* SrCaSn₂O₆ (P4/mmm, #123): DFT (PBEsol) spectral reflectance at 589 nm 13.77 %, real refractive index (589 nm) 2.180, Im(ñ) at 589 nm 0.001, real refractive index (193 nm) 2.432, Im(ñ) at 193 nm 1.255
* Cr₄VSe₈ (P-3m1, #164): SevenNet-l3i5 (machine-learned potential) G_VRH 26.58 GPa, Young's modulus (Voigt–Reuss–Hill average) 66.67 GPa, elastic stiffness c11 87.56 GPa, elastic stiffness c12 32.09 GPa, elastic stiffness c13 29.18 GPa, elastic stiffness c33 59.08 GPa
* ordered Si₁.₅Sn₀.₅C (P3m1, #156), at 8 GPa: DFT (PBEsol) density of states within about 0.4 eV of the Fermi energy 0.169 states/eV per atom
* CsKI₂O₆ (Pm, #6), +0.75% biaxial strain in the (001) plane: DFT (PBEsol) volume 18.5 Å^3/atom
* Ti2Si2O7 (C2/m), +0.75% uniaxial strain along [010]: vdW-DF magnetic moment per atom 0.18 μ_B/atom
* MgHg₅Se₆ (R3, #146): r2SCAN meta-GGA volume 29.1 Å^3/atom
* Ba₂ScTaO₆ (P4/mmm, #123): MACE-MPA-0 (machine-learned potential) bulk elastic modulus 147 GPa
* BaCuMnSe₃ (P2₁/m, #11): HSE06 hybrid DFT largest on-site spin moment 4.148 μ_B
* Nb11Ta (Cmmm): DFT (PBEsol) minimum optical phonon frequency ω_min at the Γ point (imaginary modes negative) 97.67 cm-1
* ErSc₂Ga₄ (I4/mmm, #139): MACE-MPA-0 (machine-learned potential) (remark: without LO-TO splitting) highest optical phonon frequency at Γ 237 cm-1
* ordered Hf₀.₅Zr₀.₅Co₂ (P-3m1, #164): DFT (PBEsol) magnetic moment per atom 0.31 μ_B/atom
* Ni3Mo2Al (P4/mmm): DFT-LDA (remark: doubtful: it includes the strain energy of another functional's geometry) formation energy from the elements -0.24 eV/atom
* Ti3CrTe6 (R-3): AM05 (remark: doubtful: it includes the strain energy of another functional's geometry) formation energy from the elements -0.56 eV/atom
* B3N2As (R32), -0.75% biaxial strain in the (0001) plane: r2SCAN+rVV10 energy relative to the unstrained structure 1.804 meV/atom, half-trace of the in-plane stress tensor (compression negative) -2.950 GPa
* C₁₂H₁₆CdN₂S₈ (C2/m, #12), +0.8% biaxial strain in the (010) plane: r2SCAN+rVV10 (remark: doubtful) hole effective mass (harmonic mean over directions) 3.078 m_0
* Hf₂Ge (I4/mcm, #140), +1.6% biaxial strain in the (110) plane, other dimensions held: EV93 (remark: doubtful) density of states within about 0.2 eV of the Fermi energy 0.389 states/eV per atom
* Ca₂LaIn₉ (P4/mmm, #123): r2SCAN+SOC density of states within about 0.4 eV of the Fermi energy 0.473 states/eV per atom
* Cs₂PbF₆ (Fm-3m, #225), on the lattice of Cs2SnF6: HSE06 hybrid DFT conduction-band effective mass 1.03 m_0
* KAsN₂ (Fd-3m, #227): DFT (PBEsol) conduction-band effective mass 0.24 m_0
* Ge₆Si₅C₅ (Cm, #8), at 2 GPa: DFT (PBEsol) density of states within about 0.4 eV of the Fermi energy 0.228 states/eV per atom
* TiPt6Sn (P4/mmm): HSE12s+SOC calculated band gap Eg 0.00 eV
* CsMg₄PAs₂ (P4/mmm, #123): MACE-MPA-0 (machine-learned potential) formation energy from the elements -0.63 eV/atom
* Cu₅Au₅Sn₂ (P2, #3), at 5 GPa: HSEsol density of states within about 0.4 eV of the Fermi energy 0.223 states/eV per atom
* Ni₅GaP (P4/mmm, #123), +1.6% biaxial strain in the (100) plane: r2SCAN meta-GGA cell parameter along the c axis 6.258 Å, mass per unit volume 8.180 g cm⁻³, mean nearest-neighbor separation 2.306 Å, minimum first-shell coordination distance d_min of P 2.204 Å, maximum distance from P to its first-shell neighbors 2.243 Å, (100) out-of-plane strain -1.587 %